DFT results

O/TiN(111) (1 ML in bulk-continuation N sites, 1/3 of the O present as OH), Hf atom (in Cl3Hf; bonded to 3 Cl, and to 3 O of the surface) of the adsorbed product of the step O-H* + HfCl4 → O-HfCl3* + HCl, areal coverage of 1.08 per square nanometer by RPBE ΔSCF on r2SCAN+rVV10 geometries (remark: not checked against measurements; an idealized termination; the product may have lower forms; less sure for a transition metal in a compound) => core-level Hf 4f7/2 binding-energy shift (relative to Hf bonded to 4 Cl in gaseous HfCl4, after adding the adsorbate-free surface's work function) -4.02 eV
Ru_4 cluster on a 1T-SnS2 monolayer, minimum-energy piled-up or vertical arrangement by r2SCAN+rVV10 => shortest Ru-Ru distance within the cluster 2.38 Å, shortest distance to a surface S atom 2.12 Å, net Bader charge on the cluster 0.92 e, net Hirshfeld spin moment on the cluster 2.3 μB, adhesion energy against the free cluster frozen in this shape (positive if bound) 9.74 eV